DFT results

We ran MACE-MPA-0 (machine-learned potential) on VWTaTiC2 (#6) (+0.75% [100] uniaxial strain) and found that its energy difference ΔE with respect to the unstrained lattice is 0.627 meV per atom and its uniaxial tensile stress (negative in compression) is 2.127 GPa.
When SiO2 (#33) (biaxially strained by -1.5% in the (001) plane) is calculated with PET-MAD-S 1.6 (machine-learned potential), the energy difference ΔE with respect to the unstrained lattice is 1.366 meV per atom and the mean in-plane normal stress in the tension-positive convention is -0.930 GPa.
We ran PBE+U on Cr3Co2Ba5O14 (#1) and found that its cell volume per atom is 14.8 Å³/atom.
We ran DFT (LDA) on VTaS5 (#6) (P = 7.5 GPa) and found that its D(E) averaged from about 0.2 eV below to about 0.2 eV above E_F is 0.457 states/eV per atom.